When an O atom (bonded to 1 In and 3 Zn; 3.55 Å from the defect) at an O vacancy (charge 0; the missing O was bonded to 2 In and 2 Zn; nearest metals In at 2.1 Å, In at 2.1 Å, Zn at 2.5 Å, Zn at 2.6 Å and Ga at 3.7 Å) in reduced-density amorphous InGaZnO4 (ρ = 5.24 g cm⁻³) is calculated with LAK on r2SCAN geometries (remark: such values missed their lab check; a learned potential made the glass; includes a lasting rearrangement of the glass; the sign means little, as η is near 1), the nuclear quadrupole coupling constant C_Q of ¹⁷O is -2.67 MHz.